[hybrid DFT (HSE06)] BiAs₃Se₆ (space group #11), -0.75% equibiaxial strain in (001): theoretical band gap = 0.98 eV